Simulation summary

Within ωB97X, As_S (site 5 of 8) in trigonal MgCd₄Zn₃S₈ (P3m1) (1 in every 24 substituted) is found to have a theoretical gap between the highest occupied and lowest unoccupied levels of 0.000 eV.
Within r2SCAN+D3(BJ), Sb_Te in tetragonal Mg₂CdHgTe₄ (I-4) (1 in every 16 substituted) (remark: doubtful) is found to have a net μ_spin per cell of 0.999 Bohr magnetons and a highest spin moment of any atom of 0.270 Bohr magnetons.
Within EV93, substitutional vanadium on the hafnium site in monoclinic Hf₂MoO₆ (C2/m) (12.5% V-doped) (remark: doubtful) is found to have a net μ_spin per cell of 5 Bohr magnetons and a highest spin moment of any atom of 1.720 Bohr magnetons.
A (101) slab of tetragonal ZrTaC₂ (P4/nmm) (film thickness 9.1 Å) was studied in DFT (r2SCAN), where its D(E) averaged from about 0.2 eV below to about 0.2 eV above EF equals 0.230 states/eV per atom.
Within SevenNet-0 (machine-learned potential), Ta_Cu in orthorhombic La₂Cu₂O₅ (Pbam) (1 in every 8 substituted) is found to have a ΔE_sub of -5.56 eV.
rhombohedral W₃PN₂ (R32) was studied in RPA@r2SCAN (remark: doubtful: it includes the strain energy of another functional's geometry), where its E_f equals 0.08 eV/atom.
A (100) slab of orthorhombic Ru₃Al₂B₂ (Cmmm) (film thickness 4.5 Å) was studied in DFT (r2SCAN), where its D(E) averaged from about 0.2 eV below to about 0.2 eV above EF equals 0.694 states/eV per atom.
A (10-10) slab of hexagonal BaRh₂Sn (P6₃/mmc) (film thickness 3.9 Å) was studied in r2SCAN+SOC, where its workfunction equals 2.72 eV.